Simulation summary

Formula; System; Functional; Remark; Segregation energy from a substitutional site in bulk Si (negative if bound) (most stable site) [eV]
As substituting for Si at the Σ9 (221)[1-10] symmetric tilt grain boundary in diamond-cubic Si; charge state +1, one solute atom per 1.33 nm²; GGA-PBEsol; "not checked against measurements; no finite-size charge correction"; -0.12